{"formula": "Sc4PtNi3", "sg": "R-3m", "case": "(11-20) slab, 4.5 Å thick film", "xc": "hybrid DFT (HSE06)", "remark": "doubtful: it includes the strain energy of another functional's geometry", "surface energy [J/m2]": 1.29}
{"formula": "PdCu3", "sg": "I4/mmm", "case": "(100) slab, 7.4 Å thick film", "xc": "MEAM (force field)", "surface energy [J/m2]": 1.50}
{"formula": "YPdBi2", "sg": "P4/nmm", "case": "(100) surface, 4.6 Å film", "xc": "DFT (PBEsol)", "surface energy [J/m2]": 0.78}
{"formula": "TiIrGe", "sg": "Pnma", "case": "(001) slab, 14.7 Å thick film", "xc": "r2SCAN+SOC", "remark": "doubtful: it includes the strain energy of another functional's geometry", "surface energy [J/m2]": 2.21}
{"formula": "InAu3Sn", "sg": "Pmmn", "case": "(100) slab, 3.7 Å thick film", "xc": "DFT (PBEsol)", "surface energy [J/m2]": 0.67}
{"formula": "V4W5", "sg": "C2/m", "case": "(010) slab, 4.3 Å thick film", "xc": "CHGNet 0.3.0 (machine-learned potential)", "surface energy [J/m2]": 2.36}
{"formula": "MgPbS2", "sg": "C2/m", "case": "(100) slab, 22.5 Å thick film", "xc": "r2SCAN+rVV10", "remark": "doubtful: it includes the strain energy of another functional's geometry", "surface energy [J/m2]": 0.34}
{"formula": "BaPbCl4", "sg": "P4/mmm", "case": "(101) slab, 16.3 Å thick film", "xc": "hybrid DFT (HSE06)", "surface energy [J/m2]": 0.15}
{"formula": "PdCu5Zn6", "sg": "Cmmm", "case": "(010) slab, 5.7 Å thick film", "xc": "hybrid DFT (HSE06)", "remark": "doubtful: it includes the strain energy of another functional's geometry", "surface energy [J/m2]": 1.26}
{"formula": "Sc4FeZn3", "sg": "P4/mmm", "case": "(110) surface, 6.8 Å film", "xc": "DFT (r2SCAN)", "remark": "doubtful", "surface energy [J/m2]": 1.38}
{"formula": "W2Mo9", "sg": "C2/m", "case": "(001) slab, 10.9 Å thick film", "xc": "SevenNet-l3i5 (machine-learned potential)", "surface energy [J/m2]": 3.68}
{"formula": "Pt2Cu", "sg": "Cmcm", "case": "(100) slab, 5.6 Å thick film", "xc": "DFT (PBEsol)", "surface energy [J/m2]": 2.19}
{"formula": "YSc8", "sg": "I4/mmm", "case": "(110) surface, 20.7 Å film", "xc": "DFT (PBEsol)", "surface energy [J/m2]": 1.27}
{"formula": "LiYbCu2P2", "sg": "P-3m1", "case": "(10-10) slab, 6.8 Å thick film", "xc": "DFT (PBEsol)", "surface energy [J/m2]": 1.72}
{"formula": "Tl5BiTe4", "sg": "C2/m", "case": "(100) slab, 9.6 Å thick film", "xc": "PET-MAD-S 1.6 (machine-learned potential)", "surface energy [J/m2]": 0.12}
{"formula": "TiTaMo4", "sg": "Cmmm", "case": "(100) slab, 6.7 Å thick film", "xc": "r2SCAN+SOC", "remark": "doubtful: it includes the strain energy of another functional's geometry", "surface energy [J/m2]": 2.97}
{"formula": "VRhNiZn", "sg": "P4mm", "case": "(110) slab, 7.7 Å thick film", "xc": "SCAN+rVV10", "remark": "doubtful: it includes the strain energy of another functional's geometry", "surface energy [J/m2]": 2.43}
{"formula": "FeIr2Pd", "sg": "R-3m", "case": "(11-20) slab, 8.1 Å thick film", "xc": "vdW-DF", "remark": "doubtful: it includes the strain energy of another functional's geometry", "surface energy [J/m2]": 2.29}
{"formula": "Nb2W2Mo", "sg": "Fmm2", "case": "(010) surface, 9.0 Å film", "xc": "DFT (PBEsol)", "surface energy [J/m2]": 2.99}
{"formula": "ordered Cs0.2Rb0.8Br", "sg": "I4/mmm", "case": "(110) slab, 3.5 Å thick film", "xc": "DFT (PBEsol)", "surface energy [J/m2]": 0.11}
{"formula": "Ti2IrGe2", "sg": "P4/mnc", "case": "(100) surface, 9.6 Å film", "xc": "r2SCAN+SOC", "remark": "doubtful: it includes the strain energy of another functional's geometry", "surface energy [J/m2]": 1.55}
{"formula": "NaBa2O6I", "sg": "Fm-3m", "case": "(110) surface, 11.7 Å film", "xc": "MACE-MPA-0 (machine-learned potential)", "surface energy [J/m2]": 0.89}
{"formula": "Ti3Ir", "sg": "Immm", "case": "(010) surface, 6.6 Å film", "xc": "PET-OMat-S (machine-learned potential)", "surface energy [J/m2]": 1.98}
{"formula": "CoCu8", "sg": "I4/mmm", "case": "(110) surface, 10.6 Å film", "xc": "PET-OMat-S (machine-learned potential)", "surface energy [J/m2]": 1.57}
{"formula": "WCo", "sg": "P63/mmc", "case": "(10-10) slab, 4.1 Å thick film", "xc": "DFT (r2SCAN)", "surface energy [J/m2]": 3.43}
{"formula": "Ta5Pd", "sg": "Cmmm", "case": "(100) surface, 4.6 Å film", "xc": "EAM (force field)", "surface energy [J/m2]": 1.78}
{"formula": "InGa2Al2Sb5", "sg": "Cm", "case": "(010) slab, 6.6 Å thick film", "xc": "DFT (r2SCAN)", "surface energy [J/m2]": 0.59}
{"formula": "CoAl6Ge2", "sg": "P-62m", "case": "(10-10) slab, 23.0 Å thick film", "xc": "DFT (r2SCAN)", "surface energy [J/m2]": 0.76}
{"formula": "TiNbSi4", "sg": "C2/m", "case": "(001) slab, 21.5 Å thick film", "xc": "SCAN+rVV10", "remark": "doubtful: it includes the strain energy of another functional's geometry", "surface energy [J/m2]": 1.83}
{"formula": "Sr3Al2Ge4", "sg": "C2/m", "case": "(110) slab, 11.8 Å thick film", "xc": "DFT (r2SCAN)", "surface energy [J/m2]": 0.80}
{"formula": "PdCuZnAl", "sg": "F-43m", "case": "(110) surface, 10.6 Å film", "xc": "hybrid DFT (HSE06)", "remark": "doubtful: it includes the strain energy of another functional's geometry", "surface energy [J/m2]": 1.31}
{"formula": "Ag4CuIn", "sg": "P3m1", "case": "(11-20) slab, 4.4 Å thick film", "xc": "hybrid DFT (HSE06)", "remark": "doubtful: it includes the strain energy of another functional's geometry", "surface energy [J/m2]": 0.79}